* orthorhombic CsCoSiO$_4$ (Pna2$_1$, #33): r2SCAN+U largest site-resolved magnetic moment 2.88 Bohr magnetons, volume magnetization μ$_{0M}$ 0.00 T, energy of the lowest non-ferromagnetic order relative to the ferromagnetic state -10 meV per magnetic atom
* tetragonal WReAl$_2$Ge$_2$ (P4mm, #99): LDA shear modulus μ 149 GPa, Young's modulus 359 GPa
* TlCa6La6Ga17O6S36 (P1): HSE06 cell volume per atom 22.2 A^3/atom
* monoclinic Li$_3$BaCaPN$_4$ (P2$_1$, #4): PBE0 cell volume per atom 13.1 A^3/atom
* columbite-type nickel niobate: r2SCAN (remark: the magnetic order is undecided) total magnetic moment per atom 0.22 Bohr magnetons per atom
* tetragonal V$_3$W$_{13}$SnAs (I4mm, #107): r2SCAN (remark: the magnetic order is undecided) total magnetic moment per atom 0.08 Bohr magnetons per atom
* Na2MgSnSe4 (P4/nbm), face: (0 0 1): a learned potential, on slabs that it relaxed and DFT didn't mean surface energy γ of the equilibrium morphology (slabs relaxed by ML force field, not by DFT) 0.35 J m⁻², percentage area of the dominant form in the equilibrium habit, from slabs optimised with a machine-learned interatomic potential and not DFT 32 %, Wulff shape flatness (MLIP-relaxed slabs, no DFT relaxation) 1, elongation of the Wulff polyhedron based on surface slabs relaxed by a machine-learned force field instead of DFT 2.96, sphericity Ψ of the Wulff construction from slabs optimized with a machine-learned interatomic potential and not with DFT 0.84, relative area of the {001} form in the equilibrium morphology (slabs optimised with a machine-learning force field, not by DFT) 0.00 %
* triclinic MgAlBO$_4$ (P1, #1): r2SCAN bulk modulus K 181 GPa
* tetragonal CaTh$_2$Ge$_2$ (P4/mbm, #127), (100) slab, different surface termination: r2SCAN surface energy σ 1.06 J m⁻²
* tetragonal BaSrY$_{26}$Zn$_5$S$_{23}$ (P4/mmm, #123): r2SCAN E$_{surf}$ for the lowest-energy termination of the most easily formed face 0.40 J m⁻²
* tetragonal CsHf$_2$Ti$_4$GaSi$_9$Te$_2$ (P$\bar{4}$m2, #115): r2SCAN bulk modulus K 93 GPa
* tetragonal ordered K$_{0.25}$Na$_{0.75}$Ge$_3$P$_3$ (P4/m, #83): r2SCAN+rVV10 total magnetic moment per atom 0.00 Bohr magnetons per atom